decomposition of *HCOOH to *HCO and *OH on CO-modified Rh(211) (CO coverage 9.4 nm⁻²), in-plane cell area 1.07 nm² / rev-vdW-DF2 / C-O distance in the transition state (breaking bond) 1.71 Å / magnitude of the transition state's imaginary frequency (rigid slab) 351 cm-1 / net Bader charge on the adsorbate in the transition state -0.19 e / zero-point correction to the forward barrier -0.10 eV
α-Al2O3, complex formed by a C dopant on an Al site and a Ca dopant on an Al site, charge -3, spin 1/2, about C1 symmetry, nucleus: O with 1 C at 1.46 Å and 3 Al at 1.88 to 2.07 Å, 1.46 Å from the atom with the most spin / DD-PBE0 on HSE06 geometries / isotropic ¹⁷O hyperfine coupling a -17.3 MHz / axial ¹⁷O hyperfine coupling b (A∥ = a + 2b) -9.24 MHz / quadrupole coupling eQVzz/h of ¹⁷O -6.31 MHz / net spin on the atom (in its Voronoi cell) 0.051 electrons
hexagonal MoP in P-6m2, WC-type crystal, [-12-10] shear loading on (10-10), cell otherwise free to relax / RPBE (remark: not checked against measurements) / engineering shear strain at the peak stress 21 %
AlN, vanadium dopant on an Al site, spin-polarized, total moment 1 μB at charge state +1 and 2 μB at charge state 0 / hybrid DFT (HSE06) (remark: such barriers missed their lab check, and real ones can be far lower) / classical capture barrier from the configuration-coordinate curves (electron capture at charge +1) 2.01 eV / Marcus capture barrier (electron capture at charge +1) 1.85 eV / classical capture barrier from the configuration-coordinate curves (hole capture at charge 0) 0.73 eV / Marcus capture barrier (hole capture at charge 0) 0.66 eV
monolayer SiS in the SnS structure, after relaxation of an initially polar structure / r²SCAN+rVV10 (remark: not checked against measurements; the polarization's branch is taken from another method; another form is lower than the polar one) / in-plane 2D polarization 647 pC/m / effective charge of a metal atom over its polar displacement 3.8 e
a regular Hf-O bond near the interface of HfSiO4 on Si(001), 1.4 Å into the amorphous HfSiO4 from interface 1, the upper (001) face of Si against HfSiO4, total charge 0, reaction: Hf-O + H2 → Hf-H + H-O / hybrid DFT (HSE06) (remark: one path at one site in one model; not checked against measurements) / forward barrier 2.47 eV / reverse barrier 0.22 eV / reaction energy (final less initial state) 2.24 eV
GaP (F-43m) with C replacing 3.12% of the P atoms (7.7×10²⁰ cm⁻³), neutral dopants in a periodic supercell, undoped r2SCAN lattice parameters, without SOC / LAK on r²SCAN geometries (remark: not checked against measurements) / number of free holes per dopant 1
a-In–Ga–Zn–O with cation ratio In:Ga:Zn = 1:1:2, In atom (bonded to 5 O; 3.03 Å from the defect) at an O vacancy (charge 0; the missing O was bonded to 1 In and 2 Zn; nearest metals Zn at 1.6 Å, Zn at 1.6 Å, In at 2.1 Å, Zn at 2.8 Å and In at 3.0 Å) / DFT (r2SCAN) (remark: such values missed their lab check, which had only other elements; a learned potential made the glass) / quadrupole coupling C_Q of ¹¹⁵In 192 MHz / field-gradient asymmetry η 0.61
ferroelectric orthorhombic HfO2, complex formed by a Si dopant on a Hf site and a Ta dopant on a Hf site, lowest-energy structure taken separately for each charge / hybrid DFT (HSE06) (remark: its two charges lie on unlike sites or axes; not checked against measurements) / transition level above valence band (+1/-1) 4.83 eV / pressure coefficient of the transition level's height above the valence band (+1/-1) 16 meV/GPa / pressure coefficient of the transition level's depth below the conduction band (+1/-1) -7 meV/GPa
amorphous Ga2O3, H atom (neighbours Ga at 1.55 Å (which has 5 O); nearest O at 2.29 and 2.46 Å) at interstitial H (charge -1; as H on metal; nearest metals Ga at 1.6 Å, Ga at 2.8 Å, Ga at 2.9 Å, Ga at 3.0 Å and Ga at 3.2 Å) / LAK on r²SCAN geometries (remark: such values missed their lab check, which had only other elements; a learned potential made the glass; usually not the lowest form at this charge) / quadrupole coupling C_Q of ²H 0.078 MHz / field-gradient asymmetry η 0.08
wurtzite GaN (0001) film sandwiched between short-circuited LaO-terminated LaNiO3(001) electrodes, 8 cation planes thick, cubic perovskite LaNiO3 strained to fit the film, single domain, at the interface that the polarization points away from / r²SCAN+rVV10 (remark: not checked against measurements; an electrode reconstructed; an interface reacted) / areal density of N-N bonds 2.3 per nm² / shortest length of N-N bonds 1.49 Å / mean length of N-N bonds 1.49 Å
amorphous gallium-zinc oxide (2:1 Ga:Zn), O atom (bonded to 1 Ga and 3 Zn; 3.83 Å from the defect) at an O vacancy (charge 0; the missing O was bonded to 3 Ga; nearest metals Ga at 1.6 Å, Ga at 1.7 Å, Zn at 3.4 Å, Zn at 3.4 Å and Ga at 3.5 Å) / HSE06 on r²SCAN geometries (remark: such values missed their lab check; a learned potential made the glass; includes a lasting rearrangement of the glass) / quadrupole coupling C_Q of ¹⁷O 0.70 MHz